Computed values

A 2D form of Bi2SSeTe (R3m) (1L nanosheet) was studied in PBE+D3(BJ), where its ΔE_f equals -0.30 eV/atom.